- tetragonal Ti<sub>2</sub>CoCu (space group P4mm): DFT-PBEsol lowest optical phonon at the zone centre (negative if imaginary) 169.3 cm⁻¹
- V3Mo2Rh (space group P4/mmm): MACE-MPA-0 (machine-learned potential) lowest optical phonon at the zone centre (negative if imaginary) 97.03 cm⁻¹